Calculated properties

r²SCAN+U predicts that Mo(S2O5)(SO4) (space group Cc) has a nearest neighbours (S–O) of 1.42 Å and a nearest neighbours (Mo–O) of 1.96 Å.
r²SCAN predicts that LaMg6Ge2 (space group P4/mmm) has a nearest neighbours (Ge–Ge) of 2.53 Å, a nearest neighbours (Mg–Ge) of 2.75 Å, a nearest neighbours (Mg–Mg) of 3.09 Å and a nearest neighbours (La–Ge) of 3.34 Å.
r²SCAN predicts that Ag2In3Ga9 (space group Immm) has a nearest neighbours (Ga–Ga) of 2.57 Å, a nearest neighbours (Ag–Ga) of 2.72 Å and a nearest neighbours (In–Ga) of 3.11 Å.
r²SCAN predicts that Er2MgGe2 (space group P4/mbm) has a nearest neighbours (Ge–Ge) of 2.51 Å, a nearest neighbours (Mg–Ge) of 2.84 Å and a nearest neighbours (Er–Ge) of 2.91 Å.
r²SCAN gives FeAl2Se4 (space group I-4) a nearest neighbours (Al–Se) of 2.40 Å and a nearest neighbours (Fe–Se) of 2.47 Å.
r²SCAN predicts that RuMo2Se4 (space group P-1) has a nearest neighbours (Ru–Se) of 2.48 Å and a nearest neighbours (Mo–Se) of 2.52 Å.
r²SCAN predicts that ScCoNiZn (space group F-43m) has a nearest neighbours (Co–Zn) of 2.59 Å, a nearest neighbours (Ni–Zn) of 2.59 Å and a nearest neighbours (Sc–Co) of 2.59 Å.
r²SCAN predicts that PdNb3S6 (space group R-3) has a nearest neighbours (Nb–S) of 2.46 Å and a nearest neighbours (Pd–S) of 2.52 Å.
r²SCAN predicts that Ca3Pt3Al (space group Cmcm) has a nearest neighbours (Pt–Al) of 2.52 Å, a nearest neighbours (Pt–Pt) of 2.69 Å and a nearest neighbours (Ca–Pt) of 2.98 Å.
r²SCAN predicts that VFeZn (space group P3m1) has a nearest neighbours (Fe–Fe) of 2.51 Å, a nearest neighbours (V–V) of 2.51 Å and a nearest neighbours (Zn–Zn) of 2.51 Å.
r²SCAN gives ZrNbW4 (space group F-43m) a nearest neighbours (W–W) of 2.67 Å, a nearest neighbours (Nb–W) of 3.13 Å and a nearest neighbours (Zr–W) of 3.13 Å.
r²SCAN+rVV10 predicts that C18H10F6 (space group P-1) has a nearest neighbours (C–H) of 1.08 Å, a nearest neighbours (C–F) of 1.34 Å and a nearest neighbours (C–C) of 1.36 Å.
r²SCAN predicts that Hf3TiZn8 (space group P3m1) has a nearest neighbours (Zn–Zn) of 2.49 Å, a nearest neighbours (Hf–Zn) of 2.95 Å and a nearest neighbours (Ti–Zn) of 2.97 Å.
r²SCAN+rVV10 predicts that Cs2LaBiSe4 (space group P2/m) has a nearest neighbours (Bi–Se) of 2.98 Å, a nearest neighbours (La–Se) of 3.02 Å and a nearest neighbours (Cs–Se) of 3.57 Å.
r²SCAN gives Ba2NiRhZn6 (space group R-3m) a nearest neighbours (Ni–Zn) of 2.37 Å, a nearest neighbours (Rh–Zn) of 2.46 Å and a nearest neighbours (Ba–Zn) of 3.38 Å.
r²SCAN+rVV10 predicts that HfTiTe4 (space group P2/m) has a nearest neighbours (Ti–Te) of 2.79 Å and a nearest neighbours (Hf–Te) of 2.85 Å.
r²SCAN+rVV10 gives La3Te2S (space group P-3m1) a nearest neighbours (La–S) of 2.96 Å and a nearest neighbours (La–Te) of 3.21 Å.
r²SCAN predicts that CuAg9 (space group Cmmm) has a nearest neighbours (Ag–Ag) of 2.81 Å and a nearest neighbours (Cu–Ag) of 2.81 Å.
r²SCAN+rVV10 gives Nd3Bi7 (space group Immm) a nearest neighbours (Bi–Bi) of 3.19 Å and a nearest neighbours (Nd–Bi) of 3.26 Å.
r²SCAN predicts that CrMn4Rh10Ga5 (space group R-3m) has a nearest neighbours (Cr–Rh) of 2.56 Å, a nearest neighbours (Rh–Ga) of 2.58 Å and a nearest neighbours (Mn–Rh) of 2.60 Å.
r²SCAN gives Ti2AuGa (space group P4/mmm) a nearest neighbours (Ti–Ga) of 2.79 Å and a nearest neighbours (Ti–Au) of 2.86 Å.
r²SCAN+rVV10 predicts that LiTlTeSe3 (space group Cmcm) has a nearest neighbours (Li–Se) of 2.52 Å, a nearest neighbours (Te–Se) of 2.81 Å and a nearest neighbours (Tl–Se) of 3.19 Å.
r²SCAN+rVV10 predicts that K3CePm2Se6 (space group C2/m) has a nearest neighbours (Pm–Se) of 2.95 Å, a nearest neighbours (Ce–Se) of 2.98 Å and a nearest neighbours (K–Se) of 3.28 Å.
r²SCAN+rVV10 predicts that Ti2PdBi (space group P-3m1) has a nearest neighbours (Ti–Pd) of 2.59 Å and a nearest neighbours (Pd–Bi) of 2.87 Å.